First-principles data

When CaAu2Si2 (I4/mmm) is calculated with PET-MAD-S 1.6 (machine-learned potential), the ΔHf is -0.50 eV/atom.
We ran DFT (r2SCAN) on PRbZn (P63/mmc, hexagonal) and found that its ΔHf is -0.55 eV/atom.
When In3AsSb2 (I-4m2) is calculated with vdW-DF-cx (remark: doubtful: it includes the strain energy of another functional's geometry), the ΔHf is -0.10 eV/atom.
We ran PBEsol+SOC on GaMg2Pd3 (P-3m1, trigonal) and found that its ΔHf is -0.71 eV/atom.
When Al5Bi3Se3 (Pmm2) is calculated with rSCAN (remark: doubtful: it includes the strain energy of another functional's geometry), the ΔHf is -0.39 eV/atom.
When CdHg2Mg2Te5 (R3m, rhombohedral) is calculated with PET-MAD-S 1.6 (machine-learned potential), the ΔHf is -0.64 eV/atom.
We ran hybrid DFT (HSE06) on AsBIn3Sb3 (R3m, rhombohedral) and found that its ΔHf is 0.09 eV/atom.
When ordered GaTe0.5S0.5 (R3m, rhombohedral) is calculated with r2SCAN+D3(BJ)-ATM, the ΔHf is -0.28 eV/atom.
When Pd2InCu3 (P4/mmm) is calculated with hybrid DFT (HSE06), the ΔHf is -0.21 eV/atom.
We ran hybrid DFT (HSE06) on IrNiV (P63/mmc, hexagonal) and found that its ΔHf is -0.33 eV/atom.
We ran hybrid DFT (HSE06) on AuBHg2Se4 (I-4, tetragonal) and found that its ΔHf is -0.14 eV/atom.
We ran PET-OMat-S (machine-learned potential) on Cd4SSe2Te (I-4) and found that its ΔHf is -0.58 eV/atom.
We ran DFT (r2SCAN) on Pt2Au (I4/mmm) and found that its ΔHf is 0.05 eV/atom.
When AgBaCdPd (R3m, rhombohedral) is calculated with DFT-PBEsol, the ΔHf is -0.37 eV/atom.
When As3Ga3InN (Pm, monoclinic) is calculated with DFT (LDA), the ΔHf is -0.22 eV/atom.
When AlAs4In4P (R3m, rhombohedral) is calculated with PET-OMat-S (machine-learned potential), the ΔHf is -0.26 eV/atom.
We ran DFT (r2SCAN) on AlB2P2Sb (P3m1, trigonal) and found that its ΔHf is -0.07 eV/atom.
We ran TPSS on As2Ir2Sr (I4/mmm, tetragonal) and found that its ΔHf is -0.59 eV/atom.
When Mg3Pd4Zn2 (P-3m1, trigonal) is calculated with PET-MAD-S 1.6 (machine-learned potential), the ΔHf is -0.61 eV/atom.
We ran r2SCAN+D3(BJ) on BiInS3 (C2/m, monoclinic) and found that its ΔHf is -0.60 eV/atom.
When Co2Ni3Ru3 (Immm, orthorhombic) is calculated with DFT (r2SCAN), the ΔHf is 0.16 eV/atom.
When Cd2Mg2SeTe3 (R3m) is calculated with r2SCAN+D3(BJ) (remark: doubtful: it includes the strain energy of another functional's geometry), the ΔHf is -0.85 eV/atom.
When GeLiOsV (F-43m, cubic) is calculated with PET-MAD-S 1.6 (machine-learned potential), the ΔHf is -0.27 eV/atom.
We ran PET-OMat-S (machine-learned potential) on AsCu3S3Se (R3m, rhombohedral) and found that its ΔHf is -0.19 eV/atom.
We ran hybrid DFT (HSE06) on Mo2Ru3Ag2Rh (Amm2) and found that its ΔHf is 0.31 eV/atom.
We ran PBEsol+SOC on Si3GeSn2 (I-4m2) and found that its ΔHf is 0.15 eV/atom.
We ran hybrid DFT (HSE06) on CsKAu2F8 (Imm2) and found that its ΔHf is -1.81 eV/atom.
We ran DFT-PBEsol on C2Ge3Si4Sn (Imm2, orthorhombic) and found that its ΔHf is 0.27 eV/atom.
We ran r2SCAN-L on AuCuRhSc (Pmmm, orthorhombic) (remark: doubtful: it includes the strain energy of another functional's geometry) and found that its ΔHf is -0.59 eV/atom.
When AlSnZr6 (P4/mmm, tetragonal) is calculated with BEEF-vdW, the ΔHf is -0.32 eV/atom.
When AlHf2Si2 (Immm, orthorhombic) is calculated with MS-PBEl, the ΔHf is -0.60 eV/atom.
When SrIn2Se4 (I422) is calculated with DFT-PBEsol, the ΔHf is -0.95 eV/atom.